1. pseudobrookite ferric titanate, T = 600 K: r2SCAN+U κL,a 4.5 W m-1 K-1, b-direction phonon thermal conductivity kph 4.1 W m-1 K-1, lattice thermal conductivity along the c axis 5.6 W m-1 K-1
2. scandium(III) telluride (C2/m, no. 12), T = 300 K: r2SCAN+rVV10 phononic part of the thermal conductivity 3.7 W m-1 K-1, lattice thermal conductivity without isotope scattering 3.8 W m-1 K-1, lattice thermal conductivity at a grain size of 100 nm 2.3 W m-1 K-1, phonon thermal diffusivity 2.8 mm²/s, volumetric heat capacity at constant volume 1.34 MJ/(m³ K), mode-heat-capacity-weighted average anharmonic linewidth as a percentage of frequency 1.5
3. CuAu-ordered InAlAs2, T = 300 K: r2SCAN+rVV10 phononic part of the thermal conductivity 25 W m-1 K-1, lattice thermal conductivity without isotope scattering 25 W m-1 K-1, lattice thermal conductivity at a grain size of 100 nm 9.9 W m-1 K-1, phonon thermal diffusivity 16 mm²/s, volumetric heat capacity at constant volume 1.51 MJ/(m³ K), mode-heat-capacity-weighted average anharmonic linewidth as a percentage of frequency 0.47
4. Cd1 Cu2 Ge1 S2 Se2 (Fmm2, no. 42), T = 300 K: DFT (r2SCAN) κL,a 4.1 W m-1 K-1, b-direction phonon thermal conductivity kph 4.2 W m-1 K-1, lattice thermal conductivity along the c axis 3.3 W m-1 K-1